LDA predicts that a (110) slab of YAu<sub>4</sub>Sn (P4/mmm) (10.3 Å thick film) (remark: doubtful: it includes the strain energy of another functional's geometry) has a γ<sub>surf</sub> of 1.0 J/m².
HSEsol gives a (010) slab of In<sub>5</sub>Al (Cmmm) (13.2 Å thick film) (remark: doubtful: it includes the strain energy of another functional's geometry) a γ<sub>surf</sub> of 0.5 J/m².
MACE-MPA-0 (machine-learned potential) gives a (001) slab of Ir<sub>5</sub>Rh<sub>4</sub> (I4/mmm) (7.6 Å thick film) a γ<sub>surf</sub> of 2.7 J/m².
PBEsol predicts that a (100) slab of Pb<sub>4</sub>SnSSe<sub>4</sub> (I4/m) (4.8 Å thick film) has a γ<sub>surf</sub> of 0.4 J/m².
r2SCAN+SOC gives a (100) slab of Ba<sub>4</sub>BiI<sub>5</sub> (Immm) (5.2 Å thick film) (remark: doubtful: it includes the strain energy of another functional's geometry) a γ<sub>surf</sub> of 0.3 J/m².
PBEsol gives a (100) slab of CaZrV<sub>2</sub>O<sub>8</sub> (I-4m2) (7.0 Å thick film) a γ<sub>surf</sub> of 0.5 J/m².
r2SCAN predicts that a (010) slab of NbCo<sub>2</sub>B<sub>2</sub> (Cmc2<sub>1</sub>) (19.0 Å thick film) has a γ<sub>surf</sub> of 3.3 J/m².
PET-MAD-S 1.6 (machine-learned potential) predicts that the (110) surface of Hf2Zr3N5 (I4/mmm) (9.1 Å film) has a γ<sub>surf</sub> of 1.4 J/m².
SevenNet-0 (machine-learned potential) predicts that a (100) slab of CaNiGe (P4/nmm) (12.4 Å thick film) has a γ<sub>surf</sub> of 0.7 J/m².
PBEsol gives a (100) slab of HfNbAu (P4/nmm) (5.1 Å thick film) a γ<sub>surf</sub> of 2.2 J/m².
WC predicts that the (010) surface of GdSn2 (Cmcm) (8.1 Å film) (remark: doubtful: it includes the strain energy of another functional's geometry) has a γ<sub>surf</sub> of 1.1 J/m².
PBEsol gives a (100) slab of BaCaCdSb<sub>2</sub> (Cmc2<sub>1</sub>) (7.1 Å thick film) a γ<sub>surf</sub> of 0.8 J/m².
r2SCAN predicts that a (11-20) slab of CaCdPH (P6<sub>3</sub>mc) (6.3 Å thick film) has a γ<sub>surf</sub> of 0.8 J/m².
PBEsol gives a (100) slab of Pb<sub>3</sub>Sn<sub>2</sub>S<sub>5</sub> (C2/m) (10.6 Å thick film) a γ<sub>surf</sub> of 0.5 J/m².
r2SCAN predicts that a (010) slab of ordered PbS<sub>0.2</sub>Se<sub>0.4</sub>Te<sub>0.4</sub> (Imm2) (9.3 Å thick film) has a γ<sub>surf</sub> of 0.2 J/m².
r2SCAN gives a (100) slab of Pt<sub>4</sub>Cu<sub>5</sub> (I4/mmm) (11.8 Å thick film) a γ<sub>surf</sub> of 2.0 J/m².
r2SCAN predicts that the (100) surface of Hf3Sb (I-4) (11.1 Å film) has a γ<sub>surf</sub> of 1.7 J/m².
r2SCAN predicts that the (110) surface of Ir4Ni5 (I4/mmm) (11.0 Å film) has a γ<sub>surf</sub> of 2.7 J/m².
HSE06 gives a (11-20) slab of PdAuSnBi (P3m1) (8.6 Å thick film) (remark: doubtful: it includes the strain energy of another functional's geometry) a γ<sub>surf</sub> of 0.7 J/m².
MACE-MPA-0 (machine-learned potential) predicts that the (001) surface of AgPbAsS3 (P21/c) (10.9 Å film) has a γ<sub>surf</sub> of 0.2 J/m².
LDA predicts that a (010) slab of TiMo (Pmmn) (8.9 Å thick film) (remark: doubtful: it includes the strain energy of another functional's geometry) has a γ<sub>surf</sub> of 2.5 J/m².
LDA gives a (100) slab of RbBaBr<sub>3</sub> (Pmmn) (9.8 Å thick film) (remark: doubtful: it includes the strain energy of another functional's geometry) a γ<sub>surf</sub> of 0.3 J/m².
PBEsol predicts that a (010) slab of BeZn<sub>2</sub>S<sub>3</sub> (Imm2) (11.0 Å thick film) has a γ<sub>surf</sub> of 0.6 J/m².
r2SCAN+rVV10 predicts that a (010) slab of wolframite-type gallium tantalate (11.2 Å thick film) has a γ<sub>surf</sub> of 1.7 J/m².